When rhombohedral Cd$_2$Mg$_5$S$_7$ (R3m, no. 160) is calculated with hybrid DFT (HSE06) (remark: doubtful: it includes the strain energy of another functional's geometry), the formation energy is -1.3 eV per atom.